Relaxed structures from a DFT study of these cases:
- H2O adsorbed on a full inhibitor layer of 3-hexyne (bound by hexyne → C6H9* + ½ H2; 3.4 per nm²) on bare Co(0001)
- the reaction C6H9* + H2O → hexyne + OH* at a full inhibitor layer of 3-hexyne (bound by hexyne → C6H9* + ½ H2; 3.4 per nm²) on bare Co(0001)

They can include metastable forms and reference structures, such as a clean host or a free molecule. Learned potentials proposed many of the starting structures, and made any amorphous part.

A slab (C30Co112H47O, net moment 197.4 μB), relaxed in r2SCAN+rVV10 with the first 56 atoms held:
190
Lattice="13.0347 0 0 -6.5174 11.2884 0 0 0 27.5" pbc="T T F"
Co 3.724 0.537 6
Co 10.242 0.537 6
Co -0.466 1.344 6
Co 6.052 1.344 6
Co 1.862 2.15 6
Co 8.38 2.15 6
Co 4.19 2.957 6
Co 10.707 2.957 6
Co 0 3.763 6
Co 6.517 3.763 6
Co 2.328 4.569 6
Co 8.845 4.569 6
Co -1.862 5.375 6
Co 4.655 5.375 6
Co 0.465 6.182 6
Co 6.983 6.182 6
Co -3.724 6.988 6
Co 2.793 6.988 6
Co -1.397 7.794 6
Co 5.121 7.794 6
Co 0.931 8.601 6
Co 7.448 8.601 6
Co -3.259 9.407 6
Co 3.259 9.407 6
Co -0.931 10.213 6
Co 5.586 10.213 6
Co -5.121 11.02 6
Co 1.397 11.02 6
Co 5.121 0.269 8.001
Co 11.638 0.269 8.001
Co 0.931 1.075 8.001
Co 7.448 1.075 8.001
Co 3.259 1.881 8.001
Co 9.776 1.881 8.001
Co -0.931 2.688 8.001
Co 5.586 2.688 8.001
Co 1.397 3.494 8.001
Co 7.914 3.494 8.001
Co 3.724 4.3 8.001
Co 10.242 4.3 8.001
Co -0.465 5.107 8.001
Co 6.052 5.107 8.001
Co 1.862 5.913 8.001
Co 8.38 5.913 8.001
Co -2.328 6.719 8.001
Co 4.19 6.719 8.001
Co 0 7.526 8.001
Co 6.517 7.526 8.001
Co -4.19 8.332 8.001
Co 2.328 8.332 8.001
Co -1.862 9.138 8.001
Co 4.655 9.138 8.001
Co 0.466 9.945 8.001
Co 6.983 9.945 8.001
Co -3.724 10.751 8.001
Co 2.793 10.751 8.001
Co 3.725 0.553 10.026
Co -0.45 1.346 10.049
Co -1.841 5.375 10.043
Co -3.719 6.987 10.018
Co 2.789 7.005 10.05
Co -1.375 7.804 10.021
Co -3.261 9.418 10.02
Co -0.913 10.222 10.041
Co -5.128 11.03 10.044
Co 10.247 0.546 10.089
Co 6.055 1.359 10.082
Co 1.871 2.156 10.063
Co 8.405 2.151 10.088
Co 10.699 2.94 10.052
Co 4.201 2.968 10.089
Co 0.005 3.798 10.056
Co 6.522 3.755 10.096
Co 2.344 4.566 10.061
Co 8.842 4.574 10.053
Co 4.658 5.348 10.067
Co 0.463 6.2 10.082
Co 6.976 6.185 10.091
Co 5.139 7.797 10.073
Co 0.941 8.639 10.093
Co 7.436 8.583 10.052
Co 3.265 9.41 10.082
Co 5.576 10.208 10.062
Co 1.401 11.031 10.074
Co -0.925 2.692 11.922
Co 10.277 4.295 11.921
Co -2.327 6.742 11.912
Co 4.205 6.721 11.922
Co -4.173 8.343 11.927
Co -1.893 9.125 11.918
Co 7.009 9.932 11.936
Co -3.734 10.736 11.935
Co 5.049 0.229 11.974
Co 11.728 0.26 12.019
Co 0.951 1.067 12.034
Co 7.467 1.151 12.047
Co 3.294 1.842 12.019
Co 1.347 3.478 12.002
Co 7.913 3.573 12.046
Co 1.876 5.892 11.98
Co 8.472 5.94 12.013
Co -0.036 7.603 12.042
Co 2.764 10.715 12.037
Co 9.79 1.911 12.109
Co 5.584 2.644 12.103
Co 3.691 4.315 12.103
Co -0.501 5.12 12.092
Co 6.015 5.077 12.061
Co 6.516 7.56 12.104
Co 2.286 8.264 12.074
Co 4.628 9.18 12.077
Co 0.435 9.98 12.071
C 6.568 0.06 13.437
C 10.271 0.499 13.439
C 1.931 2.146 13.515
C 2.772 3.235 13.489
C 7.545 4.918 13.521
C 0.422 6.234 13.465
C 7.055 6.205 13.454
C 5.806 1.213 13.573
C 1.453 7.141 13.553
C 4.238 10.496 13.554
C 3.294 4.388 14.136
C -0.482 5.366 14.13
C 6.703 7.398 14.136
C 0.334 10.155 14.129
C 9.983 1.68 14.163
H -1.047 2.467 14.306
H 2.502 5.082 14.397
H -2.007 6.868 14.395
H -4.301 8.03 14.489
H -1.703 9.587 14.543
H 1.354 10.062 14.487
H 0.548 0.928 14.629
H 8.998 1.724 14.626
H -0.056 4.469 14.575
H 5.72 7.395 14.602
H 8.946 3.886 14.718
H 5.348 3.994 14.719
H 7.538 9.308 14.729
C 1.511 1.427 14.787
C 7.918 4.229 14.819
H -2.54 5.249 14.809
H 3.187 7.124 14.754
C 5.141 1.361 14.948
C 11.091 2.359 14.925
H 7.332 3.311 14.892
C -1.686 5.924 14.85
C 2.15 7.462 14.867
C 7.724 8.237 14.867
H 4.545 8.852 14.896
C -0.696 9.433 14.949
C 4.577 9.939 14.933
H 4.501 0.477 15.035
H 2.235 0.621 14.95
H 4.456 2.2 14.96
H -0.509 8.361 14.964
H 2.226 8.542 14.979
C 4.462 4.511 15.075
H 5.625 10.196 15.127
H 4.725 5.565 15.185
H 10.808 3.351 15.275
H 11.39 1.78 15.81
H 0.75 3.124 15.926
H -1.464 6.115 15.911
H 7.703 8.018 15.944
H 2.661 10.27 15.938
C 1.455 2.297 16.037
H -0.667 9.79 15.991
H 6.899 0.722 16.067
H 4.216 4.132 16.078
C 7.79 5.051 16.094
H 1.528 5.771 16.102
H 8.482 5.895 16.083
C 1.57 6.861 16.145
C 3.728 10.418 16.109
C 6.056 1.41 16.168
H 6.782 5.444 16.231
H 10.388 0.187 16.321
H 6.456 2.408 16.348
H 2.435 2.719 16.263
H 0.562 7.223 16.348
H -4.044 9.767 16.271
H -2.594 10.003 16.638
O -3.483 10.325 16.819
H 1.145 1.697 16.895
H 8.035 4.431 16.96
H 2.199 7.138 16.995
H 4 9.858 17.007
H 5.492 1.125 17.06

A slab (C30Co112H47O, net moment 197.5 μB), relaxed in r2SCAN+rVV10 with the first 56 atoms held:
190
Lattice="13.0347 0 0 -6.5174 11.2884 0 0 0 27.5" pbc="T T F"
Co 3.724 0.537 6
Co 10.242 0.537 6
Co -0.466 1.344 6
Co 6.052 1.344 6
Co 1.862 2.15 6
Co 8.38 2.15 6
Co 4.19 2.957 6
Co 10.707 2.957 6
Co 0 3.763 6
Co 6.517 3.763 6
Co 2.328 4.569 6
Co 8.845 4.569 6
Co -1.862 5.375 6
Co 4.655 5.375 6
Co 0.465 6.182 6
Co 6.983 6.182 6
Co -3.724 6.988 6
Co 2.793 6.988 6
Co -1.397 7.794 6
Co 5.121 7.794 6
Co 0.931 8.601 6
Co 7.448 8.601 6
Co -3.259 9.407 6
Co 3.259 9.407 6
Co -0.931 10.213 6
Co 5.586 10.213 6
Co -5.121 11.02 6
Co 1.397 11.02 6
Co 5.121 0.269 8.001
Co 11.638 0.269 8.001
Co 0.931 1.075 8.001
Co 7.448 1.075 8.001
Co 3.259 1.881 8.001
Co 9.776 1.881 8.001
Co -0.931 2.688 8.001
Co 5.586 2.688 8.001
Co 1.397 3.494 8.001
Co 7.914 3.494 8.001
Co 3.724 4.3 8.001
Co 10.242 4.3 8.001
Co -0.465 5.107 8.001
Co 6.052 5.107 8.001
Co 1.862 5.913 8.001
Co 8.38 5.913 8.001
Co -2.328 6.719 8.001
Co 4.19 6.719 8.001
Co 0 7.526 8.001
Co 6.517 7.526 8.001
Co -4.19 8.332 8.001
Co 2.328 8.332 8.001
Co -1.862 9.138 8.001
Co 4.655 9.138 8.001
Co 0.466 9.945 8.001
Co 6.983 9.945 8.001
Co -3.724 10.751 8.001
Co 2.793 10.751 8.001
Co 3.725 0.554 10.024
Co -0.45 1.345 10.048
Co -1.841 5.373 10.042
Co -3.719 6.987 10.017
Co -1.375 7.804 10.019
Co -3.261 9.418 10.019
Co -0.913 10.222 10.042
Co -5.128 11.03 10.042
Co 10.246 0.545 10.089
Co 6.057 1.36 10.084
Co 8.404 2.15 10.095
Co 1.871 2.157 10.064
Co 10.698 2.938 10.051
Co 4.202 2.968 10.091
Co 0.006 3.797 10.055
Co 6.523 3.756 10.099
Co 2.344 4.566 10.063
Co 8.841 4.571 10.052
Co 4.659 5.347 10.07
Co 0.464 6.199 10.082
Co 6.976 6.184 10.089
Co 2.789 7.004 10.051
Co 5.138 7.795 10.07
Co 0.941 8.639 10.092
Co 7.437 8.584 10.052
Co 3.263 9.411 10.08
Co 5.576 10.207 10.06
Co 1.401 11.031 10.075
Co -0.925 2.691 11.919
Co 10.278 4.292 11.921
Co -2.326 6.739 11.91
Co 4.206 6.722 11.923
Co -4.174 8.342 11.926
Co -1.894 9.125 11.917
Co 7.008 9.933 11.935
Co -3.735 10.738 11.93
Co 5.047 0.234 11.97
Co 11.728 0.258 12.018
Co 0.951 1.068 12.032
Co 3.294 1.843 12.021
Co 1.347 3.477 12.004
Co 1.876 5.894 11.985
Co 8.474 5.939 12.007
Co -0.038 7.602 12.037
Co 2.763 10.713 12.04
Co 7.467 1.145 12.055
Co 9.791 1.909 12.114
Co 5.587 2.648 12.105
Co 7.913 3.574 12.055
Co 3.688 4.317 12.11
Co -0.499 5.116 12.089
Co 6.018 5.081 12.065
Co 6.517 7.561 12.1
Co 2.285 8.264 12.075
Co 4.627 9.176 12.065
Co 0.432 9.979 12.074
C 6.546 0.046 13.439
C 10.274 0.493 13.441
C 1.935 2.14 13.517
C 2.775 3.231 13.495
C 7.551 4.93 13.525
C 0.412 6.239 13.463
C 7.074 6.222 13.455
C 4.24 10.489 13.544
C 5.811 1.217 13.572
C 1.442 7.147 13.554
C 3.282 4.391 14.143
C -0.489 5.365 14.125
C 6.749 7.424 14.133
C 0.266 10.133 14.135
C 9.986 1.675 14.165
H -1.044 2.468 14.299
H 2.48 5.073 14.409
H -2.042 6.843 14.363
H -4.243 8.057 14.425
H -1.794 9.575 14.459
H 1.274 10.008 14.518
H 0.542 0.935 14.632
H 8.998 1.724 14.623
H -0.056 4.476 14.578
H 5.774 7.438 14.614
H 8.936 3.893 14.741
H 5.345 4.026 14.717
H 7.61 9.337 14.701
C 1.51 1.423 14.791
C 7.911 4.252 14.834
H -2.545 5.225 14.809
C -1.702 5.914 14.835
H 3.16 7.106 14.775
C 7.792 8.266 14.828
H 4.479 8.813 14.848
H 2.222 0.602 14.943
C 11.101 2.35 14.925
H 7.312 3.342 14.91
C 2.13 7.469 14.873
H -0.621 8.356 14.948
C -0.807 9.426 14.913
C 4.569 9.896 14.908
H 4.495 0.502 15.035
C 5.156 1.371 14.952
H 4.5 2.233 14.979
H 2.229 8.548 14.976
C 4.455 4.536 15.074
H 5.63 10.09 15.096
H 4.708 5.593 15.171
H 10.825 3.346 15.276
H 11.418 1.763 15.8
H 0.796 3.154 15.901
H -1.483 6.134 15.89
H 7.812 8.057 15.906
H -0.851 9.791 15.95
H 2.678 10.417 15.874
C 1.461 2.299 16.038
H 6.869 0.623 16.053
H 4.219 4.166 16.083
C 7.784 5.089 16.098
H 1.449 5.805 16.111
H 8.487 5.924 16.081
C 1.522 6.893 16.149
C 3.748 10.398 16.095
C 6.086 1.379 16.163
H 6.781 5.5 16.216
H 6.559 2.348 16.321
H 2.45 2.685 16.288
H 0.524 7.287 16.339
H 10.55 0.115 16.399
H 1.093 1.724 16.892
H 9.733 2.447 16.955
H 8.012 4.472 16.97
H 2.151 7.157 17.003
H 3.9 9.743 16.955
H 5.523 1.145 17.07
H 8.582 1.515 17.264
O 9.135 2.192 17.664

A slab (C30Co112H45, net moment 197.4 μB), relaxed in r2SCAN+rVV10 with the first 56 atoms held:
187
Lattice="13.0347 0 0 -6.5174 11.2884 0 0 0 27.5" pbc="T T F"
Co 3.724 0.537 6
Co 10.242 0.537 6
Co -0.466 1.344 6
Co 6.052 1.344 6
Co 1.862 2.15 6
Co 8.38 2.15 6
Co 4.19 2.957 6
Co 10.707 2.957 6
Co 0 3.763 6
Co 6.517 3.763 6
Co 2.328 4.569 6
Co 8.845 4.569 6
Co -1.862 5.375 6
Co 4.655 5.375 6
Co 0.465 6.182 6
Co 6.983 6.182 6
Co -3.724 6.988 6
Co 2.793 6.988 6
Co -1.397 7.794 6
Co 5.121 7.794 6
Co 0.931 8.601 6
Co 7.448 8.601 6
Co -3.259 9.407 6
Co 3.259 9.407 6
Co -0.931 10.213 6
Co 5.586 10.213 6
Co -5.121 11.02 6
Co 1.397 11.02 6
Co 5.121 0.269 8.001
Co 11.638 0.269 8.001
Co 0.931 1.075 8.001
Co 7.448 1.075 8.001
Co 3.259 1.881 8.001
Co 9.776 1.881 8.001
Co -0.931 2.688 8.001
Co 5.586 2.688 8.001
Co 1.397 3.494 8.001
Co 7.914 3.494 8.001
Co 3.724 4.3 8.001
Co 10.242 4.3 8.001
Co -0.465 5.107 8.001
Co 6.052 5.107 8.001
Co 1.862 5.913 8.001
Co 8.38 5.913 8.001
Co -2.328 6.719 8.001
Co 4.19 6.719 8.001
Co 0 7.526 8.001
Co 6.517 7.526 8.001
Co -4.19 8.332 8.001
Co 2.328 8.332 8.001
Co -1.862 9.138 8.001
Co 4.655 9.138 8.001
Co 0.466 9.945 8.001
Co 6.983 9.945 8.001
Co -3.724 10.751 8.001
Co 2.793 10.751 8.001
Co 3.725 0.554 10.024
Co -0.45 1.345 10.048
Co -1.841 5.374 10.042
Co -3.719 6.988 10.017
Co 2.79 7.006 10.047
Co -1.375 7.805 10.02
Co -3.261 9.418 10.02
Co -0.914 10.223 10.043
Co -5.128 11.03 10.042
Co 10.246 0.546 10.09
Co 6.057 1.36 10.084
Co 8.404 2.15 10.093
Co 1.871 2.157 10.063
Co 10.699 2.939 10.052
Co 4.203 2.969 10.091
Co 0.006 3.797 10.055
Co 6.523 3.756 10.098
Co 2.345 4.565 10.06
Co 8.842 4.573 10.052
Co 4.659 5.348 10.068
Co 0.464 6.201 10.079
Co 6.976 6.186 10.091
Co 5.139 7.798 10.072
Co 0.941 8.639 10.09
Co 7.437 8.584 10.052
Co 3.264 9.412 10.081
Co 5.575 10.208 10.063
Co 1.401 11.031 10.075
Co -0.925 2.691 11.92
Co 10.279 4.294 11.921
Co -2.325 6.739 11.91
Co 4.207 6.723 11.922
Co -4.174 8.343 11.926
Co -1.894 9.124 11.918
Co 7.008 9.933 11.935
Co -3.735 10.738 11.93
Co 5.048 0.234 11.972
Co 11.727 0.26 12.021
Co 0.95 1.068 12.033
Co 3.295 1.843 12.02
Co 1.348 3.478 12.004
Co 7.913 3.573 12.049
Co 1.878 5.893 11.976
Co 8.475 5.94 12.009
Co -0.036 7.602 12.039
Co 2.761 10.713 12.041
Co 7.468 1.144 12.055
Co 9.791 1.911 12.113
Co 5.588 2.646 12.108
Co 3.689 4.317 12.108
Co -0.497 5.118 12.088
Co 6.017 5.081 12.064
Co 6.516 7.561 12.104
Co 2.288 8.266 12.066
Co 4.628 9.181 12.076
Co 0.431 9.977 12.073
C 6.548 0.042 13.439
C 10.263 0.494 13.44
C 1.934 2.141 13.516
C 2.776 3.231 13.493
C 7.551 4.926 13.52
C 0.427 6.236 13.46
C 7.071 6.217 13.456
C 1.455 7.145 13.542
C 5.815 1.215 13.576
C 4.242 10.496 13.555
C 3.291 4.386 14.142
C -0.461 5.351 14.125
C 6.737 7.415 14.138
C 0.264 10.128 14.135
C 9.981 1.674 14.169
H -1.063 2.506 14.314
H 2.495 5.073 14.412
H -2.025 6.812 14.389
H -4.261 8.061 14.439
H -1.801 9.583 14.454
H 1.268 10.004 14.525
H 0.544 0.937 14.637
H 8.995 1.726 14.626
H -0.016 4.461 14.567
H 5.76 7.42 14.615
H 8.956 3.893 14.711
H 5.353 4.004 14.705
H 3.184 7.083 14.744
H 7.582 9.33 14.718
C 1.515 1.422 14.79
C 7.928 4.239 14.817
H -2.506 5.183 14.822
C -1.672 5.883 14.85
C 2.165 7.476 14.845
C 7.773 8.26 14.841
H 2.226 0.6 14.935
C 11.093 2.334 14.945
H 7.341 3.322 14.892
H -0.637 8.352 14.937
H 2.297 8.553 14.916
H 4.565 8.853 14.894
C -0.815 9.425 14.908
C 4.582 9.941 14.934
H 4.521 0.484 15.049
C 5.165 1.365 14.959
H 4.491 2.213 14.982
C 4.468 4.517 15.07
H 5.626 10.209 15.136
H 4.728 5.572 15.177
H 10.792 3.293 15.366
H 11.43 1.707 15.781
H 0.785 3.131 15.925
H -1.446 6.093 15.905
H 7.791 8.046 15.918
H -0.855 9.785 15.946
H 2.655 10.216 15.936
C 1.476 2.294 16.04
H 6.914 0.676 16.058
H 4.234 4.138 16.077
C 7.806 5.063 16.091
H 1.454 5.859 16.123
H 8.499 5.906 16.075
C 1.554 6.946 16.138
C 3.716 10.404 16.105
C 6.1 1.396 16.166
H 6.799 5.458 16.23
H 10.337 0.179 16.305
H 6.538 2.381 16.328
H 2.462 2.704 16.264
H 0.566 7.369 16.325
H 1.148 1.707 16.901
H 8.052 4.444 16.958
H 2.195 7.213 16.982
H 4.006 9.862 17.009
H 5.544 1.14 17.072

A slab (C24Co112H37O, net moment 198.6 μB), relaxed in r2SCAN+rVV10 with the first 56 atoms held:
174
Lattice="13.0347 0 0 -6.5174 11.2884 0 0 0 27.5" pbc="T T F"
Co 3.724 0.537 6
Co 10.242 0.537 6
Co -0.466 1.344 6
Co 6.052 1.344 6
Co 1.862 2.15 6
Co 8.38 2.15 6
Co 4.19 2.957 6
Co 10.707 2.957 6
Co 0 3.763 6
Co 6.517 3.763 6
Co 2.328 4.569 6
Co 8.845 4.569 6
Co -1.862 5.375 6
Co 4.655 5.375 6
Co 0.465 6.182 6
Co 6.983 6.182 6
Co -3.724 6.988 6
Co 2.793 6.988 6
Co -1.397 7.794 6
Co 5.121 7.794 6
Co 0.931 8.601 6
Co 7.448 8.601 6
Co -3.259 9.407 6
Co 3.259 9.407 6
Co -0.931 10.213 6
Co 5.586 10.213 6
Co -5.121 11.02 6
Co 1.397 11.02 6
Co 5.121 0.269 8.001
Co 11.638 0.269 8.001
Co 0.931 1.075 8.001
Co 7.448 1.075 8.001
Co 3.259 1.881 8.001
Co 9.776 1.881 8.001
Co -0.931 2.688 8.001
Co 5.586 2.688 8.001
Co 1.397 3.494 8.001
Co 7.914 3.494 8.001
Co 3.724 4.3 8.001
Co 10.242 4.3 8.001
Co -0.465 5.107 8.001
Co 6.052 5.107 8.001
Co 1.862 5.913 8.001
Co 8.38 5.913 8.001
Co -2.328 6.719 8.001
Co 4.19 6.719 8.001
Co 0 7.526 8.001
Co 6.517 7.526 8.001
Co -4.19 8.332 8.001
Co 2.328 8.332 8.001
Co -1.862 9.138 8.001
Co 4.655 9.138 8.001
Co 0.466 9.945 8.001
Co 6.983 9.945 8.001
Co -3.724 10.751 8.001
Co 2.793 10.751 8.001
Co 3.728 0.558 10.05
Co -0.447 1.335 10.05
Co -0.009 3.777 10.02
Co -3.713 6.978 10.044
Co 2.785 6.996 10.041
Co -1.395 7.783 10.038
Co 7.438 8.586 10.046
Co -3.256 9.419 10.024
Co -5.12 11.029 10.046
Co 10.254 0.557 10.084
Co 6.05 1.353 10.076
Co 1.88 2.155 10.06
Co 8.39 2.152 10.104
Co 4.193 2.971 10.083
Co 10.694 2.959 10.061
Co 6.523 3.759 10.099
Co 2.327 4.579 10.086
Co 8.844 4.57 10.091
Co -1.866 5.377 10.069
Co 4.656 5.362 10.058
Co 0.474 6.185 10.065
Co 6.977 6.187 10.08
Co 5.134 7.799 10.064
Co 0.926 8.632 10.05
Co 3.271 9.42 10.053
Co -0.916 10.221 10.052
Co 5.58 10.213 10.069
Co 1.395 11.03 10.074
Co -0.928 2.655 11.902
Co 4.189 6.749 11.928
Co 0.027 7.549 11.941
Co -4.173 8.341 11.926
Co 2.32 8.335 11.942
Co -1.889 9.121 11.925
Co 7.012 9.937 11.934
Co -3.723 10.743 11.946
Co 5.052 0.233 12.005
Co 0.968 1.058 12.037
Co 7.459 1.111 12.048
Co 1.307 3.468 11.974
Co 10.242 4.254 12.037
Co -0.409 5.104 12.006
Co 5.989 5.085 12.049
Co 1.884 5.951 12.049
Co 8.424 5.958 12.011
Co -2.316 6.776 12.023
Co 2.773 10.745 12.007
Co 11.734 0.265 12.06
Co 3.274 1.866 12.064
Co 9.77 1.902 12.107
Co 5.572 2.654 12.062
Co 7.897 3.581 12.102
Co 3.687 4.334 12.07
Co 6.497 7.574 12.076
Co 4.629 9.193 12.059
Co 0.45 9.928 12.077
O -1.812 5.404 13.374
C 7.027 6.264 13.44
C 10.311 0.513 13.462
C 5.963 1.19 13.543
C 1.929 2.252 13.543
C 2.623 3.435 13.47
C 7.452 4.949 13.542
C 4.149 10.468 13.547
C 0.031 11.233 13.479
C 2.898 4.762 13.937
H 1.956 5.35 14.03
C 9.878 1.673 14.15
C 6.653 7.454 14.117
C 0.358 10.016 14.133
H -1.665 5.438 14.323
H -1.233 2.605 14.428
H -4.371 8.183 14.43
H -1.673 9.356 14.481
H 1.373 9.931 14.518
H 0.476 1.092 14.622
H 8.881 1.591 14.581
H 5.672 7.431 14.587
H 7.425 9.422 14.631
C 1.412 1.625 14.823
H 5.359 2.855 14.759
H 8.22 3.391 14.79
H 4.898 4.858 14.787
H -0.44 8.141 14.848
C 7.648 8.363 14.803
H 3.724 8.789 14.789
C 5.461 1.773 14.853
C 10.833 2.534 14.933
C 7.728 4.353 14.911
C -0.667 9.21 14.892
C 4.255 9.744 14.885
H 4.436 1.402 14.977
C 3.88 5.172 15.01
H 5.302 9.484 15.046
H 2.127 0.846 15.116
H 10.444 3.546 15.052
H 3.883 6.261 15.093
H 9.411 5.672 15.285
H 6.773 4.144 15.403
H 0.592 3.456 15.649
C 8.555 5.257 15.822
H 11.007 2.13 15.939
H 7.654 8.203 15.889
H 7.315 1.761 15.996
C 1.227 2.623 15.96
H 3.594 4.765 15.989
H -0.692 9.5 15.951
H 2.714 10.842 15.976
C 6.283 1.421 16.088
C 3.741 10.498 16.107
H 7.962 6.095 16.183
H 10.878 0.081 16.32
H 6.302 0.345 16.256
H 2.187 3.037 16.272
H 8.917 4.701 16.69
H 0.763 2.144 16.825
H 5.854 1.895 16.974
H 3.771 9.845 16.982

A molecule (C6H10), relaxed in r2SCAN+rVV10:
16
C6H10
C 1.988 1.735 0.69
C 1.483 1.408 -0.718
C 0.337 0.515 -0.71
C -0.615 -0.224 -0.673
C -1.75 -1.13 -0.599
C -1.718 -2.018 0.648
H 1.207 2.218 1.276
H 2.849 2.404 0.642
H 2.286 0.826 1.212
H 2.291 0.956 -1.303
H 1.216 2.335 -1.237
H -1.771 -1.756 -1.497
H -1.723 -1.411 1.553
H -0.816 -2.63 0.66
H -2.585 -2.679 0.669
H -2.678 -0.549 -0.613
